{"compound": "WIn2PO8", "space_group": "Cmmm", "method": "PET-MAD-S 1.6 (machine-learned potential)", "atomic volume [A^3/atom]": 10.9}
{"compound": "YInGa2N4", "space_group": "I-4", "method": "r2SCAN+D3(BJ)-ATM", "atomic volume [A^3/atom]": 13.8}
{"compound": "GaB2NAs2", "space_group": "P3m1", "system": "pressure: 1.5 GPa", "method": "PET-OMat-S (machine-learned potential)", "atomic volume [A^3/atom]": 13.3}
{"compound": "RuGe", "space_group": "Pm-3m", "method": "DFT-HSE06", "atomic volume [A^3/atom]": 13.4}